Simulation summary

| Formula | Space group | Case | Functional | Remark | Result |
|---|---|---|---|---|---|
| α-GaN | - | Fe-on-Ga substitution complexed with a Si-on-Ga substitution (FeGa–SiGa), charge 0, C1 symmetry, local vibrational mode: the 4th highest of 8, mainly a stretch of N-Si | DFT (r2SCAN) | may lie within the host's longitudinal optical band | modal KE fraction (N neighbour, 1.79 Å from defect Si) 0.52; fraction of the mode's kinetic energy localized on the defect's Si atom 0.17 |
| zinc-blende InP | F-43m | Be on In's site next to Si on In's site, charge 0, Cs symmetry, local vibrational mode: the 12th highest of 12 found about its light atoms, in a phonon gap | DFT (r2SCAN) | further local modes may be missing; the cell may be too small | fraction of the mode's kinetic energy localized on the defect's Si atom 0.27; greater of the fractional contributions to the mode kinetic energy from the 2 P neighbours 2.32 Å away from the Si of the defect 0.26; fraction of the mode's kinetic energy on a P atom 2.32 Å from the defect's Si atom (smaller fraction of 2 such atoms) 0.08; fraction of the mode's kinetic energy on a P atom 2.34 Å from the defect's Si atom 0.06; fraction of the mode's kinetic energy on a P atom 2.33 Å from the defect's Si atom 0.04; angle of the mode eigenvector to a ⟨111⟩ axis at the defect's silicon atom 10 degrees |
| 4H-SiC | - | Cl-on-C substitution complexed with a P-on-Si substitution (ClC–PSi), 4H polytype, charge +2, Cs symmetry, local vibrational mode: the 3rd highest of 3, mostly of atoms other than the defect's P, in a phonon gap | DFT (r2SCAN) | - | greater of the fractional contributions to the mode kinetic energy from the 2 C neighbours 1.81 Å away from the P of the defect 0.32; fraction of the mode's kinetic energy on a C atom 1.81 Å from the defect's P atom (smaller fraction of 2 such atoms) 0.26; greater of the fractional contributions to the mode kinetic energy from the 2 Si neighbours 2.43 Å away from the P of the defect 0.11; fraction of the mode's kinetic energy on a Si atom 2.43 Å from the defect's P atom (smaller fraction of 2 such atoms) 0.09 |